Computed values

gas-phase protolysis Ru(dmpd)2 + CH3OH → Ru(CH3O)(dmpd) + Hdmpd, Hdmpd: 2,4-dimethyl-1,3-pentadiene, dmpd: 2,4-dimethylpentadienyl
functional: transition-state theory with Eckart tunneling on ωB97M-V//ωB97X-D3(BJ)
remark: this method missed its lab check on rates
common logarithm of the high-pressure limiting rate coefficient in cm³ molecule⁻¹ s⁻¹ at 100 °C: -25.7
common logarithm of the high-pressure limiting rate coefficient in cm³ molecule⁻¹ s⁻¹ at 200 °C: -23.0
common logarithm of the high-pressure limiting rate coefficient in cm³ molecule⁻¹ s⁻¹ at 300 °C: -21.5
common logarithm of the high-pressure limiting rate coefficient in cm³ molecule⁻¹ s⁻¹ at 400 °C: -20.4

gas-phase conversion of SiH2Cl2 to SiH2ClSCH3 via protonolysis by CH3SH with release of HCl
functional: transition-state theory with Eckart tunneling on CCSD(T)//ωB97X-D3(BJ)
remark: the same calculation in ωB97M-V missed its lab check on rates; part of the path wasn't followed, so the barrier may be higher
common logarithm of the high-pressure limiting rate coefficient in cm³ molecule⁻¹ s⁻¹ at 100 °C: -29.4
common logarithm of the high-pressure limiting rate coefficient in cm³ molecule⁻¹ s⁻¹ at 200 °C: -26.2
common logarithm of the high-pressure limiting rate coefficient in cm³ molecule⁻¹ s⁻¹ at 300 °C: -24.0
common logarithm of the high-pressure limiting rate coefficient in cm³ molecule⁻¹ s⁻¹ at 400 °C: -22.5

gas-phase protonolysis Al(CH3CH(CH3)O)(CH3)2 + PH3 → Al(CH3CH(CH3)O)(CH3)(PH2) + CH4
functional: transition-state theory with Eckart tunneling on PW6B95-D3(BJ)//ωB97X-D3(BJ)
remark: the same calculation in ωB97M-V missed its lab check on rates
common logarithm of the high-pressure limiting rate coefficient in cm³ molecule⁻¹ s⁻¹ at 100 °C: -28.0
common logarithm of the high-pressure limiting rate coefficient in cm³ molecule⁻¹ s⁻¹ at 200 °C: -25.2
common logarithm of the high-pressure limiting rate coefficient in cm³ molecule⁻¹ s⁻¹ at 300 °C: -23.3
common logarithm of the high-pressure limiting rate coefficient in cm³ molecule⁻¹ s⁻¹ at 400 °C: -21.9

gas-phase ligand exchange Ru(Me-amd)2(CO)2 + SiH(CH3)3 → RuH(Me-amd)(CO)2 + Si(CH3)3(N(C(CH3)(NCH3))(CH3)), Me-amd: N,N'-dimethylacetamidinate
functional: transition-state theory with Eckart tunneling on ωB97M-V//ωB97X-D3(BJ)
remark: not checked against measurements; part of the path wasn't followed, so the barrier may be higher
common logarithm of the high-pressure limiting rate coefficient in cm³ molecule⁻¹ s⁻¹ at 100 °C: -29.4
common logarithm of the high-pressure limiting rate coefficient in cm³ molecule⁻¹ s⁻¹ at 200 °C: -26.8
common logarithm of the high-pressure limiting rate coefficient in cm³ molecule⁻¹ s⁻¹ at 300 °C: -25.1
common logarithm of the high-pressure limiting rate coefficient in cm³ molecule⁻¹ s⁻¹ at 400 °C: -23.8

gas-phase ligand exchange Pt(CH3)3Cp + Al(CH3)3 → Pt(CH3)4 + Al(CH3)2Cp
functional: transition-state theory with Eckart tunneling on PBE0-D3(BJ)//ωB97X-D3(BJ)
remark: not checked against measurements
common logarithm of the high-pressure limiting rate coefficient in cm³ molecule⁻¹ s⁻¹ at 100 °C: -25.8
common logarithm of the high-pressure limiting rate coefficient in cm³ molecule⁻¹ s⁻¹ at 200 °C: -22.4
common logarithm of the high-pressure limiting rate coefficient in cm³ molecule⁻¹ s⁻¹ at 300 °C: -20.9
common logarithm of the high-pressure limiting rate coefficient in cm³ molecule⁻¹ s⁻¹ at 400 °C: -20.0

vapor-phase abstraction reaction of RhH(CO)4 with oxygen atoms producing Rh(CO)4 and OH
functional: transition-state theory with Eckart tunneling on PW6B95-D3(BJ)//ωB97X-D3(BJ)
remark: not checked against measurements; a lower saddle may exist; overstated, as the saddle lies below the reactants
common logarithm of the high-pressure limiting rate coefficient in cm³ molecule⁻¹ s⁻¹ at 100 °C: -10.2
common logarithm of the high-pressure limiting rate coefficient in cm³ molecule⁻¹ s⁻¹ at 200 °C: -10.4
common logarithm of the high-pressure limiting rate coefficient in cm³ molecule⁻¹ s⁻¹ at 300 °C: -10.5
common logarithm of the high-pressure limiting rate coefficient in cm³ molecule⁻¹ s⁻¹ at 400 °C: -10.5

the gas-phase protolysis SiH2I2 + HBr → SiHBrI2 + H2
functional: transition-state theory with Eckart tunneling on PW6B95-D3(BJ)//ωB97X-D3(BJ)
remark: the same calculation in ωB97M-V missed its lab check on rates
common logarithm of the high-pressure limiting rate coefficient in cm³ molecule⁻¹ s⁻¹ at 100 °C: -33.0
common logarithm of the high-pressure limiting rate coefficient in cm³ molecule⁻¹ s⁻¹ at 200 °C: -28.8
common logarithm of the high-pressure limiting rate coefficient in cm³ molecule⁻¹ s⁻¹ at 300 °C: -26.0
common logarithm of the high-pressure limiting rate coefficient in cm³ molecule⁻¹ s⁻¹ at 400 °C: -23.9

bimolecular gas-phase exchange WH(O)Cl3 + SiH4 → WH2(O)Cl2 + SiH3Cl
functional: transition-state theory with Eckart tunneling on PBE0-D3(BJ)//ωB97X-D3(BJ) (ωB97X-V for some structures)
remark: not checked against measurements; part of the path wasn't followed, so the barrier may be higher
common logarithm of the high-pressure limiting rate coefficient in cm³ molecule⁻¹ s⁻¹ at 100 °C: -23.1
common logarithm of the high-pressure limiting rate coefficient in cm³ molecule⁻¹ s⁻¹ at 200 °C: -21.1
common logarithm of the high-pressure limiting rate coefficient in cm³ molecule⁻¹ s⁻¹ at 300 °C: -19.8
common logarithm of the high-pressure limiting rate coefficient in cm³ molecule⁻¹ s⁻¹ at 400 °C: -18.8

bimolecular gas-phase exchange NbI5 + Al(C2H5)3 → Nb(C2H5)I4 + Al(C2H5)2I
functional: transition-state theory with Eckart tunneling on PBE0-D3(BJ)//ωB97X-D3(BJ)
remark: not checked against measurements; one step's saddle wasn't found in DFT; overstated, as the saddle lies below the reactants
common logarithm of the high-pressure limiting rate coefficient in cm³ molecule⁻¹ s⁻¹ at 100 °C: -13.0
common logarithm of the high-pressure limiting rate coefficient in cm³ molecule⁻¹ s⁻¹ at 200 °C: -13.7
common logarithm of the high-pressure limiting rate coefficient in cm³ molecule⁻¹ s⁻¹ at 300 °C: -14.2
common logarithm of the high-pressure limiting rate coefficient in cm³ molecule⁻¹ s⁻¹ at 400 °C: -14.5

bimolecular gas-phase exchange MoOCl3 + SiH2Cl2 → MoH(O)Cl2 + SiHCl3
functional: transition-state theory with Eckart tunneling on r2SCAN-D4//ωB97X-D3(BJ)
remark: not checked against measurements
common logarithm of the high-pressure limiting rate coefficient in cm³ molecule⁻¹ s⁻¹ at 100 °C: -22.4
common logarithm of the high-pressure limiting rate coefficient in cm³ molecule⁻¹ s⁻¹ at 200 °C: -21.0
common logarithm of the high-pressure limiting rate coefficient in cm³ molecule⁻¹ s⁻¹ at 300 °C: -20.1
common logarithm of the high-pressure limiting rate coefficient in cm³ molecule⁻¹ s⁻¹ at 400 °C: -19.5

the gas-phase ligand exchange NbH3Cl2 + SiH4 → NbH4Cl + SiH3Cl
functional: transition-state theory with Eckart tunneling on r2SCAN-D4//ωB97X-D3(BJ)
remark: not checked against measurements
common logarithm of the high-pressure limiting rate coefficient in cm³ molecule⁻¹ s⁻¹ at 100 °C: -26.6
common logarithm of the high-pressure limiting rate coefficient in cm³ molecule⁻¹ s⁻¹ at 200 °C: -22.8
common logarithm of the high-pressure limiting rate coefficient in cm³ molecule⁻¹ s⁻¹ at 300 °C: -20.7
common logarithm of the high-pressure limiting rate coefficient in cm³ molecule⁻¹ s⁻¹ at 400 °C: -19.6

gas-phase reaction Pt(MeCp)(CH3)3 + SiCl4 → Pt(MeCp)(CH3)2Cl + SiCl3CH3
functional: transition-state theory with Eckart tunneling on ωB97M-V//ωB97X-D3(BJ)
remark: not checked against measurements; part of the path wasn't followed, so the barrier may be higher
common logarithm of the high-pressure limiting rate coefficient in cm³ molecule⁻¹ s⁻¹ at 100 °C: -39.4
common logarithm of the high-pressure limiting rate coefficient in cm³ molecule⁻¹ s⁻¹ at 200 °C: -34.4
common logarithm of the high-pressure limiting rate coefficient in cm³ molecule⁻¹ s⁻¹ at 300 °C: -31.1
common logarithm of the high-pressure limiting rate coefficient in cm³ molecule⁻¹ s⁻¹ at 400 °C: -28.7

the gas-phase oxidative addition NbHCp2 + CH3OH → NbH2(CH3O)Cp2
functional: transition-state theory with Eckart tunneling on r2SCAN-D4//ωB97X-D3(BJ)
remark: the same calculation in ωB97M-V missed its lab check on rates; needs a change of spin, so may be far slower; may be far slower at low pressure
log10 of the singlet-channel high-pressure limiting rate coefficient in cm³ molecule⁻¹ s⁻¹ at 100 °C: -15.9
log10 of the singlet-channel high-pressure limiting rate coefficient in cm³ molecule⁻¹ s⁻¹ at 200 °C: -15.8
log10 of the singlet-channel high-pressure limiting rate coefficient in cm³ molecule⁻¹ s⁻¹ at 300 °C: -15.7
log10 of the singlet-channel high-pressure limiting rate coefficient in cm³ molecule⁻¹ s⁻¹ at 400 °C: -15.6

the gas-phase protolysis ScCp3 + CH3OH → Sc(CH3O)Cp2 + CpH
functional: transition-state theory with Eckart tunneling on ωB97M-V//ωB97X-D3(BJ)
remark: this method missed its lab check on rates; overstated, as the saddle lies below the reactants
common logarithm of the high-pressure limiting rate coefficient in cm³ molecule⁻¹ s⁻¹ at 100 °C: -11.1
common logarithm of the high-pressure limiting rate coefficient in cm³ molecule⁻¹ s⁻¹ at 200 °C: -11.8
common logarithm of the high-pressure limiting rate coefficient in cm³ molecule⁻¹ s⁻¹ at 300 °C: -12.2
common logarithm of the high-pressure limiting rate coefficient in cm³ molecule⁻¹ s⁻¹ at 400 °C: -12.4

gas-phase addition Mo((CH3)3CN)2Cl2 + NH3 → Mo((CH3)3CNH)((CH3)3CN)(NH2)Cl2
functional: transition-state theory with Eckart tunneling on PW6B95-D3(BJ)//ωB97X-D3(BJ)
remark: not checked against measurements; may be far slower at low pressure
common logarithm of the high-pressure limiting rate coefficient in cm³ molecule⁻¹ s⁻¹ at 100 °C: -25.8
common logarithm of the high-pressure limiting rate coefficient in cm³ molecule⁻¹ s⁻¹ at 200 °C: -23.5
common logarithm of the high-pressure limiting rate coefficient in cm³ molecule⁻¹ s⁻¹ at 300 °C: -21.9
common logarithm of the high-pressure limiting rate coefficient in cm³ molecule⁻¹ s⁻¹ at 400 °C: -20.7

gas-phase conversion of GaH(CH3)2 to GaH2(CH3) via protonolysis by H2 with release of CH4
functional: transition-state theory with Eckart tunneling on r2SCAN-D4//ωB97X-D3(BJ)
remark: the same calculation in ωB97M-V missed its lab check on rates
common logarithm of the high-pressure limiting rate coefficient in cm³ molecule⁻¹ s⁻¹ at 100 °C: -27.3
common logarithm of the high-pressure limiting rate coefficient in cm³ molecule⁻¹ s⁻¹ at 200 °C: -24.2
common logarithm of the high-pressure limiting rate coefficient in cm³ molecule⁻¹ s⁻¹ at 300 °C: -22.1
common logarithm of the high-pressure limiting rate coefficient in cm³ molecule⁻¹ s⁻¹ at 400 °C: -20.6

gas-phase conversion of Sn(CH3)2I2 to Sn(CH3)I3 via protonolysis by HI with release of CH4
functional: transition-state theory with Eckart tunneling on PW6B95-D3(BJ)//ωB97X-D3(BJ)
remark: the same calculation in ωB97M-V missed its lab check on rates
common logarithm of the high-pressure limiting rate coefficient in cm³ molecule⁻¹ s⁻¹ at 100 °C: -28.5
common logarithm of the high-pressure limiting rate coefficient in cm³ molecule⁻¹ s⁻¹ at 200 °C: -25.5
common logarithm of the high-pressure limiting rate coefficient in cm³ molecule⁻¹ s⁻¹ at 300 °C: -23.4
common logarithm of the high-pressure limiting rate coefficient in cm³ molecule⁻¹ s⁻¹ at 400 °C: -21.9

the gas-phase protolysis Ga(C2H5)2F + HF → Ga(C2H5)F2 + C2H6
functional: transition-state theory with Eckart tunneling on ωB97M-V//ωB97X-D3(BJ)
remark: this method missed its lab check on rates
common logarithm of the high-pressure limiting rate coefficient in cm³ molecule⁻¹ s⁻¹ at 100 °C: -16.9
common logarithm of the high-pressure limiting rate coefficient in cm³ molecule⁻¹ s⁻¹ at 200 °C: -16.1
common logarithm of the high-pressure limiting rate coefficient in cm³ molecule⁻¹ s⁻¹ at 300 °C: -15.5
common logarithm of the high-pressure limiting rate coefficient in cm³ molecule⁻¹ s⁻¹ at 400 °C: -15.1

bimolecular gas-phase exchange SiH2ClCH3 + AlH3 → SiH3Cl + AlH2(CH3)
functional: transition-state theory with Eckart tunneling on PBE0-D3(BJ)//ωB97X-D3(BJ)
remark: not checked against measurements
common logarithm of the high-pressure limiting rate coefficient in cm³ molecule⁻¹ s⁻¹ at 100 °C: -23.4
common logarithm of the high-pressure limiting rate coefficient in cm³ molecule⁻¹ s⁻¹ at 200 °C: -21.4
common logarithm of the high-pressure limiting rate coefficient in cm³ molecule⁻¹ s⁻¹ at 300 °C: -20.0
common logarithm of the high-pressure limiting rate coefficient in cm³ molecule⁻¹ s⁻¹ at 400 °C: -19.1

gas-phase abstraction Ti(N(CH3)2)2Cl2 + CH3 → Ti(N(CH3)2)2Cl + CH3Cl
functional: transition-state theory with Eckart tunneling on PW6B95-D3(BJ)//ωB97X-D3(BJ)
remark: not checked against measurements
common logarithm of the high-pressure limiting rate coefficient in cm³ molecule⁻¹ s⁻¹ at 100 °C: -23.2
common logarithm of the high-pressure limiting rate coefficient in cm³ molecule⁻¹ s⁻¹ at 200 °C: -21.1
common logarithm of the high-pressure limiting rate coefficient in cm³ molecule⁻¹ s⁻¹ at 300 °C: -19.8
common logarithm of the high-pressure limiting rate coefficient in cm³ molecule⁻¹ s⁻¹ at 400 °C: -18.8

the gas-phase protolysis WO(OH)F3 + H2O → WO(OH)2F2 + HF
functional: transition-state theory with Eckart tunneling on CCSD(T)//ωB97X-D3(BJ)
remark: the same calculation in ωB97M-V missed its lab check on rates; its basis overbinds saddles with such heavy atoms, so the barrier is probably too low
common logarithm of the high-pressure limiting rate coefficient in cm³ molecule⁻¹ s⁻¹ at 100 °C: -15.3
common logarithm of the high-pressure limiting rate coefficient in cm³ molecule⁻¹ s⁻¹ at 200 °C: -15.1
common logarithm of the high-pressure limiting rate coefficient in cm³ molecule⁻¹ s⁻¹ at 300 °C: -15.0
common logarithm of the high-pressure limiting rate coefficient in cm³ molecule⁻¹ s⁻¹ at 400 °C: -14.9

the gas-phase abstraction SiH(CH3)3 + CH3 → SiH(CH2)(CH3)2 + CH4
functional: transition-state theory with Eckart tunneling on PW6B95-D3(BJ)//ωB97X-D3(BJ)
common logarithm of the high-pressure limiting rate coefficient in cm³ molecule⁻¹ s⁻¹ at 100 °C: -17.4
common logarithm of the high-pressure limiting rate coefficient in cm³ molecule⁻¹ s⁻¹ at 200 °C: -16.6
common logarithm of the high-pressure limiting rate coefficient in cm³ molecule⁻¹ s⁻¹ at 300 °C: -15.9
common logarithm of the high-pressure limiting rate coefficient in cm³ molecule⁻¹ s⁻¹ at 400 °C: -15.4

GeH4 + SiHCl3 → GeH3SiCl3 + H2 (silylation, gas phase)
functional: transition-state theory with Eckart tunneling on PW6B95-D3(BJ)//ωB97X-D3(BJ)
remark: not checked against measurements
common logarithm of the high-pressure limiting rate coefficient in cm³ molecule⁻¹ s⁻¹ at 100 °C: -50.0
common logarithm of the high-pressure limiting rate coefficient in cm³ molecule⁻¹ s⁻¹ at 200 °C: -42.4
common logarithm of the high-pressure limiting rate coefficient in cm³ molecule⁻¹ s⁻¹ at 300 °C: -37.3
common logarithm of the high-pressure limiting rate coefficient in cm³ molecule⁻¹ s⁻¹ at 400 °C: -33.7

the gas-phase protolysis Al(CH3CH(CH3)O)(CH3)2 + CH3OH → Al(CH3O)(CH3)2 + CH3CH(CH3)OH
functional: transition-state theory with Eckart tunneling on CCSD(T)//ωB97X-D3(BJ)
remark: the same calculation in ωB97M-V missed its lab check on rates; overstated, as the saddle lies below the reactants
common logarithm of the high-pressure limiting rate coefficient in cm³ molecule⁻¹ s⁻¹ at 100 °C: -9.7
common logarithm of the high-pressure limiting rate coefficient in cm³ molecule⁻¹ s⁻¹ at 200 °C: -9.6
common logarithm of the high-pressure limiting rate coefficient in cm³ molecule⁻¹ s⁻¹ at 300 °C: -10.0
common logarithm of the high-pressure limiting rate coefficient in cm³ molecule⁻¹ s⁻¹ at 400 °C: -10.7